formula; space group; system; functional; result
B2 TiRu; Pm-3m; -; DFT-PBEsol; "density of states within about 0.2 eV of the Fermi level 0.263 states/eV per atom; mean Fermi velocity 6.907 10⁵ m/s"
Co-Pd-Ni compound CoPd2Ni3; Amm2; -; DFT-r2SCAN; "density of states within about 0.2 eV of the Fermi level 1.009 states/eV per atom; spin polarisation near the Fermi level -69.36 %; largest spin moment on one atom 2.171 μB"
SnSi4CGe4; Cm; under biaxial strain of +1.6% in the (001) plane, other dimensions fixed; DFT-r2SCAN; "density of states within about 0.2 eV of the Fermi level 0.075 states/eV per atom; energy relative to the unstrained cell 6.228 meV/atom; mean in-plane stress, positive in tension 3.136 GPa"
Ag-In-Au-Sn compound AgInAu2Sn; P3m1; -; DFT-r2SCAN; density of states within about 0.2 eV of the Fermi level 0.326 states/eV per atom